DFT results

Calculations on trigonal Sc4SbSeBr4 [No. 156] with r²SCAN, for the best-conducting or the mean polarisation (remark: above a zero of ε1 at 0.43 eV that is too damped to count) yield a ħω_p of the lowest plasmon (most conductive polarisation or polarisation average) of 1.44 eV.